Computed values

| compound | symmetry | theory | result |
|---|---|---|---|
| La2SiO5 | C2/c | DFT-r2SCAN | electron mass 3° off the ab-plane normal 0.71 m₀; electron effective mass along a direction 3° from [100] 0.97 m₀; effective mass of electrons along the crystallographic b axis 1.0 m₀ |
| LiBr·H2O | Cmcm | r2SCAN shifted to the HSE06 gap | direct absorption onset at α = 1 μm⁻¹ 5.86 eV; theoretical blueshift of the absorption onset from the bandgap 0.13 eV; direct absorption onset at α = 10 μm⁻¹ 6.52 eV; coefficient of direct absorption for 589 nm light 0.00 per μm; maximum theoretical PV efficiency for a 0.5-micrometer-thick absorber (direct absorption only) 0.0 % |
| LaMoO5 | P2_1/c | DFT-r2SCAN | elastic stiffness constant C44 8.7 GPa; elastic stiffness constant C55 30.6 GPa; elastic stiffness constant C66 21.2 GPa; elastic stiffness constant C15 -12.0 GPa; elastic stiffness constant C25 -14.9 GPa; elastic stiffness constant C35 -27.8 GPa |
| C17H13BrN4O2S | P-1 | r2SCAN+rVV10 | energy spacing of the two uppermost valence bands 0.01 eV |